Compound; Symmetry; Case; Functional; Remark; Result
RePt2SSe5; P3m1, no. 156; -; rVV10+SOC; -; "density of states within about 0.2 eV of the Fermi level 0.422 states/eV per atom; largest spin moment on one atom 0.859 μB; largest orbital moment on one atom, in size 0.223 μB"
Zr5Al2B3; R-3m; -; r²SCAN+D3(BJ)-ATM; -; density of states within about 0.2 eV of the Fermi level 0.638 states/eV per atom
CrFeH; Pmma, no. 51; +1.5% biaxial strain in the (100) plane, other dimensions held; DFT (PBEsol); -; "density of states within about 0.2 eV of the Fermi level 0.794 states/eV per atom; energy relative to the unstrained cell 7.219 meV/atom; mean in-plane stress, positive in tension 9.729 GPa"
ScMnAl; Imma, no. 74; -; DFT (r2SCAN); -; "density of states within about 0.2 eV of the Fermi level 0.828 states/eV per atom; largest spin moment on one atom 3.106 μB"
ordered Mo0.5W0.5Ge2; Cmmm, no. 65; at 4 GPa; DFT (r2SCAN); -; density of states within about 0.2 eV of the Fermi level 0.168 states/eV per atom
Ru2NiAl3; P4/mmm, no. 123; +1.6% uniaxial strain along [001], other dimensions held; MS-B86bl; -; "density of states within about 0.2 eV of the Fermi level 0.539 states/eV per atom; energy relative to the unstrained cell 2.903 meV/atom; uniaxial stress, positive in tension 5.023 GPa"
rutile tantalum dioxide; P4_2/mnm, no. 136; -; LAK; -; density of states within about 0.2 eV of the Fermi level 0.345 states/eV per atom
Hf3Zr2N4; C2/m, no. 12; at 2.5 GPa; DFT (r2SCAN); -; density of states within about 0.2 eV of the Fermi level 0.339 states/eV per atom
Ag5Cu4; I4/mmm, no. 139; -; BEEF-vdW; -; density of states within about 0.2 eV of the Fermi level 0.294 states/eV per atom
Nb2Cr3Ru; R-3m, no. 166; -; DFT (PBEsol); -; density of states within about 0.2 eV of the Fermi level 1.514 states/eV per atom
Nb2Co3Cu; R-3m, no. 166; -; LAK; -; density of states within about 0.2 eV of the Fermi level 1.111 states/eV per atom
palladium silicide; P6_3/mmc, no. 194; at 20 GPa; WC; -; density of states within about 0.2 eV of the Fermi level 0.402 states/eV per atom
TiRuPt2Si5; P3m1, no. 156; +1.5% uniaxial strain along [0001]; HLE17; -; density of states within about 0.2 eV of the Fermi level 0.396 states/eV per atom
Pt5Ni3; I-4m2, no. 119; -; HSEsol; -; "density of states within about 0.2 eV of the Fermi level 0.516 states/eV per atom; spin polarisation near the Fermi level -46.44 %; largest spin moment on one atom 1.207 μB"
AuAg4Zn4; I4/mmm, no. 139; -; HISS; -; density of states within about 0.2 eV of the Fermi level 0.241 states/eV per atom
lutetium dicarbide; C2/m, no. 12; -; SG4; -; density of states within about 0.2 eV of the Fermi level 0.109 states/eV per atom
NbMoWSSe5; Cm, no. 8; -; GFN1-xTB (tight binding); doubtful: the average over energy may be far from the value at the Fermi level itself, and can even change the other way; density of states within about 0.2 eV of the Fermi level 0.658 states/eV per atom
SnZrSe2Te2; Cm, no. 8; -3.6% biaxial strain in the (100) plane; rev-vdW-DF2; -; "density of states within about 0.2 eV of the Fermi level 0.296 states/eV per atom; energy relative to the unstrained cell 22.61 meV/atom; mean in-plane stress, positive in tension -3.556 GPa"
CaLu3Se4; Cmmm, no. 65; on the lattice of CaLa3Se4; WC; -; density of states within about 0.2 eV of the Fermi level 0.549 states/eV per atom
La2PdSb2; P6_3/mmc, no. 194; at 1.5 GPa; DFT (PBEsol); -; density of states within about 0.2 eV of the Fermi level 0.211 states/eV per atom
Tl2WBr6; Fm-3m, no. 225; -; hybrid DFT (HSE06); -; density of states within about 0.2 eV of the Fermi level 1.059 states/eV per atom
SrPd2AsP3; Imm2; -; r²SCAN+SOC; -; density of states within about 0.2 eV of the Fermi level 0.163 states/eV per atom
SrTiH4; R-3m; at 6 GPa; r²SCAN+SOC; -; density of states within about 0.2 eV of the Fermi level 0.302 states/eV per atom
SrZn5P4; P-3m1, no. 164; -; SOGGA; -; density of states within about 0.2 eV of the Fermi level 0.121 states/eV per atom
TaPtSSe3; P3m1, no. 156; -; rVV10; -; "density of states within about 0.2 eV of the Fermi level 0.413 states/eV per atom; shear modulus (Hill average) 22.87 GPa; Young's modulus (Hill average) 58.26 GPa; elastic constant C11 125.0 GPa; elastic constant C12 38.93 GPa; elastic constant C13 21.64 GPa"
Pd5AuBi; P4/mmm, no. 123; -; DFT (PBEsol); -; "density of states within about 0.2 eV of the Fermi level 0.656 states/eV per atom; shear modulus (Hill average) 41.89 GPa; Young's modulus (Hill average) 115.2 GPa; elastic constant C11 183.0 GPa; elastic constant C12 137.3 GPa; elastic constant C13 138.8 GPa"
Ta5Au; C2/m, no. 12; -; rVV10; -; density of states within about 0.2 eV of the Fermi level 0.802 states/eV per atom
Hf3Pd; Pm-3n, no. 223; -; SCAN; -; density of states within about 0.2 eV of the Fermi level 1.112 states/eV per atom
KGa6; Pm-3m, no. 221; -; DFT (r2SCAN); -; density of states within about 0.2 eV of the Fermi level 0.377 states/eV per atom
EuCa2Sn4; Immm, no. 71; -; BEEF-vdW; -; "density of states within about 0.2 eV of the Fermi level 0.546 states/eV per atom; spin polarisation near the Fermi level 18.41 %; largest spin moment on one atom 6.672 μB"
Ga4AlN2As3; R3m, no. 160; at 10 GPa; MS-B86bl; -; density of states within about 0.2 eV of the Fermi level 0.066 states/eV per atom
TiNiB; P-3m1; -; DFT-LDA; -; density of states within about 0.2 eV of the Fermi level 0.602 states/eV per atom